[HSE06] alpha-Al2O3, vacancy–vacancy complex (V_O–V_O), net spin 1 μB at charge +1 and 0 μB at charge 0 (remark: such values missed their lab check): lattice relaxation energy in charge state +1, starting from the relaxed structure of charge state 0 = 1.19 eV, Huang–Rhys factor in charge state +1, starting from the geometry of charge state 0 = 19, energy of the effective phonon mode at charge +1, 1D configuration coordinate for the +1/0 transition = 53 meV, lattice relaxation energy in charge state 0, starting from the relaxed structure of charge state +1 = 1.16 eV, Huang–Rhys factor in charge state 0, starting from the geometry of charge state +1 = 19, energy of the effective phonon mode at charge 0, 1D configuration coordinate for the +1/0 transition = 51 meV
[PBEsol on HSE06 geometries] Si2N2O (Cmc21), P on Si's site next to P on Si's site, charge +1, spin 1/2, about C1 symmetry (remark: this charge is never the stable one): total spin population on the N atoms = 0.31 electrons, total spin population on the O atoms = 0.20 electrons, total spin population on the P atoms = 0.45 electrons, total spin population on the Si atoms = 0.04 electrons
[B2GP-PLYP-D3(BJ)//ωB97X-D3(BJ)] the gas-phase dissociative ionization e⁻ + MnCp(CO)(PF3) → MnCp(CO) + PF3⁺ + 2 e⁻ (remark: not checked against measurements; a ground state's spin is unsure; spin-contaminated): reaction threshold energy from thermochemistry at 0 K = 12.84 eV
[r2SCAN] zinc-blende GaAs (F-43m), Si on As's site next to Te on As's site, charge 0, Cs symmetry, local vibrational mode: the highest of 3: ²⁸Si→³⁰Si isotope shift of the harmonic frequency for the defect's Si atom = -10.8 cm⁻¹